Calculated properties

SCAN+rVV10 run on monoclinic InGa3Se3S (No. 6), freestanding sheet, 2 layers (remark: doubtful) finished: electron affinity = 3.85 eV
PBEsol run on orthorhombic FeMn6Pd (No. 25) finished: net moment = 0.01 μB/atom
SCAN+rVV10 run on trigonal InGa7Te2Se6 (No. 156), In_i^0 center, 48-atom cell, from the pure elements (remark: doubtful: it includes the strain energy of another functional's geometry) finished: defect formation energy = 1.61 eV
r2SCAN run on monoclinic Zr5C4N (No. 12), Ge_C center (site 2 of 2), 1 in 12 finished: substitution energy = 2.84 eV
PBEsol run on tetragonal Ti5Cu3 (No. 123), Nb_Ti center (site 2 of 3), 1 in 20 finished: substitution energy = 0.43 eV
PBEsol run on SnSi6 (C2/m), neutral Si vacancy (site 3 of 6), 42-atom cell, Sn-rich finished: defect formation energy = 1.85 eV
HSE06 run on Nb5Se4 (I4/m), La substituting for Nb (7-fold site), 1 in 15 finished: density of states within about 0.4 eV of the Fermi level = 0.394 states/eV per atom
PET-OMat-S (machine-learned potential) run on tetragonal SnHg3S4 (No. 121) (remark: without LO-TO splitting) finished: top optical phonon = 244 cm-1
MS-PBEl run on tetragonal AgAl6 (No. 139), V_Al^0 center (site 1 of 3), 35-atom cell, Ag-rich finished: defect formation energy = 0.70 eV
r2SCAN run on orthorhombic antimony oxysulfide (Sb2OS2) (No. 36), (1 1 0)-oriented surface, 14.8 Å film finished: electron affinity = 3.98 eV
r2SCAN+rVV10 run on Ni6In2N (P4/mmm), neutral Ni vacancy (12-fold site), 36-atom cell finished: density of states within about 0.4 eV of the Fermi level = 0.682 states/eV per atom
EAM (force field) run on tetragonal Ta5Pd (No. 123) finished: shear modulus (Hill average) = 61.54 GPa, Young's modulus (Hill average) = 166.6 GPa, elastic constant C11 = 242.3 GPa, elastic constant C12 = 161.7 GPa, elastic constant C13 = 163.4 GPa, elastic constant C33 = 240.8 GPa
PBEsol run on (0 1 0)-oriented orthorhombic CuFe2S3 surface (No. 62), 9.6 Å film (remark: doubtful: this method may have relaxed the cell to another structure than the given one) finished: work function = 5.20 eV
optB88-vdW run on BaPdP (P-6m2), (11-20) surface, 4.2 Å film (remark: doubtful) finished: density of states within about 0.2 eV of the Fermi level = 1.014 states/eV per atom
r2SCAN+D3(BJ) run on monoclinic Ga4Se3S (No. 8), freestanding sheet, 2 layers finished: calculated band gap = 2.11 eV
LDA run on rhombohedral aluminum carbide, W_Al center (4-fold site), 1 in 28 finished: net spin moment of the cell = 0.997 μB, largest spin moment on one atom = 0.414 μB
r2SCAN run on tetragonal MoPt2Cu (No. 123), W_Mo center, 1 in 8 finished: substitution energy = 0.11 eV
r2SCAN run on tetragonal Ba4Ti3SnS12 (No. 107) (remark: doubtful: the gap is so narrow that the bands may be inverted) finished: mean electron mass = 0.67 m_e
HSE06 run on (11-20)-oriented rhombohedral KInSbH surface (No. 160), 13.6 Å film finished: surface energy = 0.38 J/m2
PBEsol run on monoclinic Sn2GeSiO8 (No. 10) finished: static permittivity = 14.0
r2SCAN+rVV10 run on tetragonal HfPd9Zn2 (No. 123), Au_Pd center (site 3 of 4), 1 in 18 finished: substitution energy = -0.11 eV
r2SCAN+D3(BJ) run on orthorhombic ZrSSe (No. 31), freestanding sheet, 3 layers finished: hole mass (harmonic mean over directions) = 0.238 m_e
DSH run on tetragonal ThNAt (No. 129), V_N^0 center, 24-atom cell finished: calculated widest gap near the Fermi level = 1.554 eV, calculated gap between filled and empty levels = 0.787 eV, net spin moment of the cell = 1 μB, largest spin moment on one atom = 0.097 μB
r2SCAN+SOC run on (0 1 0)-oriented orthorhombic Ta3W2Mo3 surface (No. 71), 4.5 Å film finished: density of states within about 0.2 eV of the Fermi level = 1.094 states/eV per atom
PBEsol+DMFT run on orthorhombic Ag3NbSe2Te2 (No. 35) finished: largest lasting moment of a d shell in the paramagnet = 0.000 μB, largest instantaneous moment of a d shell = 1.700 μB
PBEsol run on rhombohedral PtCoO2 (No. 166), Nb_Pt center, 1 in 7 finished: density of states within about 0.4 eV of the Fermi level = 0.449 states/eV per atom
SCAN+rVV10 run on AcCN2F (P21/m), Sb substituting for C, 1 in 6 finished: net spin moment of the cell = 1 μB, largest spin moment on one atom = 0.281 μB
PBEsol run on Mn4AlSnC2 (P-6m2) (remark: not the ground state) finished: lattice constant a = 2.936 Å, lattice constant c = 12.30 Å, density = 7.040 g/cm³, mean distance to the nearest neighbour = 2.144 Å, shortest distance between two atoms = 1.961 Å
HSE06 run on orthorhombic LaRhIn2 (No. 63), Ru_Rh center, 1 in 8 finished: density of states within about 0.4 eV of the Fermi level = 0.352 states/eV per atom
r2SCAN+rVV10 run on B20 cobalt monosilicide (No. 198), In_Co center, 1 in 16 finished: calculated gap between filled and empty levels = 0.000 eV
HSE06 run on Pb5MgTeSe3S2 (I4mm) finished: volume = 28.3 Å³/atom
HSE06 run on (11-20)-oriented hexagonal CaAuP surface (No. 194), 8.5 Å film finished: calculated band gap = 1.50 eV